Simulation summary

Q: What does hybrid DFT (HSE06) give for lead(IV) sulfide (space group Pnnm)?
A: The energy of formation is -0.30 eV per atom.

Q: What does PBEsol+DMFT give for copper monosulfide (space group F-43m)?
A: The largest lasting moment of a d shell in the paramagnet is 0.014 μB, the largest instantaneous moment of a d shell is 0.420 μB and the mass enhancement of the quasiparticles is 1.006.

Task: estimate the DFT (r2SCAN) result for AsBa4BrCl4 (space group Cm).
Answer: volume 37.3 Å³ per atom

Q: What does MACE-MPA-0 (machine-learned potential) give for LaNNi (space group P42/mmc)?
A: The energy of formation is -0.89 eV per atom.

Q: What does DFT (PBEsol) give for F6LiNaTi (space group P312)?
A: The static permittivity is 12.7.

Task: estimate the PET-OMAD-S (machine-learned potential) result for AlGa2In3Sb6 (space group C222).
Answer: volume 31.6 Å³ per atom

Q: What does r²SCAN+D4 give for Ba2Ga2Sr (space group P-3m1)?
A: The density of states within about 0.2 eV of the Fermi level is 0.649 states/eV per atom.

Q: What does PET-OMat-S (machine-learned potential) give for InN2Y (space group P3m1) (remark: without LO-TO splitting)?
A: The top optical phonon is 520 cm⁻¹.

Task: estimate the r²SCAN+D3(BJ) result for 2H-tantalum(IV) sulfide (+3% strain applied along the [11-20] axis).
Answer: lowest optical phonon at the zone centre (negative if imaginary) 24.64 cm⁻¹

Task: estimate the DFT (PBEsol) result for AuB4Ba2Pt2Rh (space group C222).
Answer: energy of formation -0.25 eV per atom

Task: estimate the PET-OMat-S (machine-learned potential) result for zinc-blende indium(III) antimonide (uniaxially strained by +2.4% along [001], zero transverse strain).
Answer: energy relative to the unstrained cell 3.065 meV/atom and uniaxial stress, positive in tension 1.117 GPa

Q: What does hybrid DFT (HSE06) give for C2NbW (space group R3m)?
A: The volume is 10.7 Å³ per atom.